Simulation summary

We ran r²SCAN on Li(Ga)-N(O) in monoclinic gallia (charge +1, at a 3-fold site of O and a 4-fold site of Ga, C1 symmetry, atom: the defect's Li, with 4 O, 1 N and 1 Ga as neighbours) and found that its Einstein frequency along the stiffest axis (all other atoms fixed) is 663 cm^-1, its Einstein wavenumber along the intermediate principal axis (all other atoms fixed) is 447 cm^-1 and its single-atom vibrational frequency in the softest direction with all other atoms frozen is 368 cm^-1. When C(P)-P(In) in cubic indium(III) phosphide [F-43m] (charge +1, C3v symmetry, atom: the defect's P, with 1 C and 3 P as neighbours) is calculated with r²SCAN (remark: further local modes may be missing), the Einstein frequency along the stiffest axis (all other atoms fixed) is 388 cm^-1, the Einstein wavenumber along the intermediate principal axis (all other atoms fixed) is 311 cm^-1 and the single-atom vibrational frequency in the softest direction with all other atoms frozen is 311 cm^-1. We ran r²SCAN on Ga on Sn's site next to N on O's site in rutile SnO2 [P42/mnm] (charge +4, C1 symmetry, atom: the defect's N, with 2 O as neighbours) and found that its Einstein frequency along the stiffest axis (all other atoms fixed) is 977 cm^-1, its Einstein wavenumber along the intermediate principal axis (all other atoms fixed) is 950 cm^-1 and its single-atom vibrational frequency in the softest direction with all other atoms frozen is 352 cm^-1. We ran r²SCAN on C(O)-Y(Zr) in monoclinic zirconium oxide (charge 0, at a 3-fold site of O, C1 symmetry, atom: the defect's C, with 1 O and 2 Zr as neighbours) and found that its Einstein frequency along the stiffest axis (all other atoms fixed) is 786 cm^-1, its Einstein wavenumber along the intermediate principal axis (all other atoms fixed) is 560 cm^-1 and its single-atom vibrational frequency in the softest direction with all other atoms frozen is 360 cm^-1. When O on P's site next to O on P's site in zinc-blende GaP [F-43m] (charge -2, C1 symmetry, atom: the defect's O with the shorter distance to its nearest Ga, with 3 Ga as neighbours) is calculated with r²SCAN (remark: the cell may be too small), the Einstein frequency along the stiffest axis (all other atoms fixed) is 577 cm^-1, the Einstein wavenumber along the intermediate principal axis (all other atoms fixed) is 401 cm^-1 and the single-atom vibrational frequency in the softest direction with all other atoms frozen is 229 cm^-1. When B on C's site next to Sn on C's site in C [Fd-3m] (charge 0, C3v symmetry, atom: the defect's B, with 3 C and 1 Sn as neighbours) is calculated with PBEsol at r²SCAN's lattice, the Einstein frequency along the stiffest axis (all other atoms fixed) is 1024 cm^-1. When F on C's site next to Sc on Si's site in 4H-SiC [P63mc] (4H polytype, charge +1, Cs symmetry, atom: the defect's F, with 2 Si and 1 Sc as neighbours) is calculated with RPBE at r²SCAN's lattice, the Einstein frequency along the stiffest axis (all other atoms fixed) is 398 cm^-1. We ran HSE06 at r²SCAN's lattice on C(B)-Mg(B) in c-boron nitride (charge 0, Cs symmetry, atom: the defect's C, with 4 N as neighbours) and found that its Einstein frequency along the stiffest axis (all other atoms fixed) is 1049 cm^-1. When Mg(Hf)-Si(Hf) in ferroelectric orthorhombic hafnium dioxide (charge -3, C1 symmetry, atom: the defect's Si, with 3 O as neighbours) is calculated with r²SCAN, the Einstein frequency along the stiffest axis (all other atoms fixed) is 550 cm^-1, the Einstein wavenumber along the intermediate principal axis (all other atoms fixed) is 540 cm^-1 and the single-atom vibrational frequency in the softest direction with all other atoms frozen is 427 cm^-1. When Mg(Ga)-H(i) in zincblende gallium(III) arsenide [F-43m] (charge 0, Cs symmetry, atom: the defect's Mg, with 1 H and 3 As as neighbours) is calculated with r²SCAN (remark: the cell may be too small), the Einstein frequency along the stiffest axis (all other atoms fixed) is 343 cm^-1, the Einstein wavenumber along the intermediate principal axis (all other atoms fixed) is 327 cm^-1 and the single-atom vibrational frequency in the softest direction with all other atoms frozen is 193 cm^-1. When C(Al)-Mg(Al) in alpha-aluminium oxide (charge -1, C1 symmetry, atom: the defect's C, with 3 O as neighbours) is calculated with r²SCAN, the Einstein frequency along the stiffest axis (all other atoms fixed) is 986 cm^-1, the Einstein wavenumber along the intermediate principal axis (all other atoms fixed) is 903 cm^-1 and the single-atom vibrational frequency in the softest direction with all other atoms frozen is 582 cm^-1. When C(Ge)-N(Ge) in diamond-cubic germanium (at the measured lattice, charge -3, C1 symmetry, atom: the defect's C, with 1 N and 2 Ge as neighbours) is calculated with r²SCAN, the Einstein frequency along the stiffest axis (all other atoms fixed) is 1212 cm^-1, the Einstein wavenumber along the intermediate principal axis (all other atoms fixed) is 561 cm^-1 and the single-atom vibrational frequency in the softest direction with all other atoms frozen is 389 cm^-1.